formula & space group & system & functional & remark & result \\
\hline
löllingite (iron diarsenide) & - & - & PBEsol+DMFT & - & maximum dynamically screened moment of a d shell in the paramagnetic state 0.302 μ_B; maximum instantaneous local moment of a d shell 1.653 μ_B \\
Li$_{2}$PbSSe$_{2}$ & No. 36 & - & r2SCAN & - & lowest Γ-point phonon frequency excluding acoustic modes (imaginary reported as negative) 38.87 1/cm \\
TiHf2 & Cmmm & - & BEEF-vdW & - & near-Fermi-level density of states (DOS, window half-width ≈ 0.2 eV) 1.918 states/eV per atom \\
BaGeAs$_{2}$O$_{8}$ & No. 12 & - & PBEsol & without LO-TO splitting & maximum zone-center phonon frequency (no LO-TO splitting) 896 1/cm \\
In$_{7}$Zn$_{2}$ & No. 162 & - & HSE12s & doubtful & near-Fermi-level density of states (DOS, window half-width ≈ 0.2 eV) 0.314 states/eV per atom \\
HfZr2TiO8 & I-42m & +1% biaxial strain in the (001) plane & HSE06 & - & calculated direct band gap 5.304 eV; E$_{strained}$ − E$_{unstrained}$ 3.600 meV/atom; avg. in-plane stress (+ = tension) 5.202 GPa \\
silver(I) carbonate & No. 11 & at 2.5 GPa & CAM-B3LYP & - & lowest Γ-point phonon frequency excluding acoustic modes (imaginary reported as negative) 20.10 1/cm \\
Sn$_{5}$SiP$_{6}$ & No. 8 & - & PBEsol & - & near-Fermi-level density of states (DOS, window half-width ≈ 0.4 eV) 0.112 states/eV per atom \\
Ti$_{2}$ZnGe & No. 123 & - & HSE06 & - & bulk modulus B$_{0}$ 132 GPa \\
magnesium metavanadate & No. 12 & -2.4% uniaxial strain along [100] & GW (G0W0 from HSE06) & doubtful: a label or description may not fit the structure that was computed & calculated band gap E$_{g}$ 5.37 eV \\
BaPb$_{3}$O$_{4}$ & No. 107 & +1.5% uniaxial strain along [100], other dimensions held & MN15 & - & calculated direct band gap 4.491 eV \\
Pb$_{3}$MgSe$_{4}$ & No. 166 & - & r2SCAN & - & m$_{h}$* (harmonic average over directions) 0.178 m_0 \\